We ran LDA on hexagonal WSn2 (P6222, hexagonal) and found that its density is 12.44 g/cm³, its mean distance to the nearest neighbour is 2.867 Å, its lattice constant a is 5.139 Å, its lattice constant c is 7.379 Å and its mean distance from W to its 10 nearest neighbours is 2.927 Å.
When Al incorporated on the Si sublattice in rock-salt carborundum (12.5% Al) is calculated with r²SCAN, the lattice constant a is 4.045 Å, the mean distance from the doped site to its 6 nearest neighbours is 2.067 Å and the change in volume per atom is 1.208 %.
We ran PBEsol on Ga4Sc2AlInO12 (P1) and found that its bulk modulus is 152 GPa.
When a neutral H interstitial in Si2CO6 (C2) (36-atom cell) is calculated with HSE06@PBE, the computed gap between filled and empty levels is 3.658 eV, the net spin moment of the cell is 1 μB and the largest spin moment on one atom is 0.275 μB.
We ran r²SCAN on hexagonal tripotassium phosphide (P63/mmc, hexagonal) (remark: doubtful: it includes the strain energy of another functional's geometry) and found that its formation energy is -0.34 eV per atom.
When a sheet of epsilon-indium(II) selenide (1 layer) is calculated with PBE+D3(BJ), the mean distance to the nearest neighbour is 2.661 Å, the height between the outermost atoms is 5.390 Å and the lattice constant a is 4.025 Å.
When a sheet of NbW3Te6S2 is calculated with r2SCAN+rVV10, the density of states within about 0.4 eV of the Fermi level is 0.400 states/eV per atom.
We ran rev-vdW-DF2 on a neutral Mo antisite on the Se site (next to 3 Ta) in hexagonal TaMoSe4 (P-6m2, hexagonal) (24-atom cell) and found that its density of states within about 0.4 eV of the Fermi level is 0.229 states/eV per atom.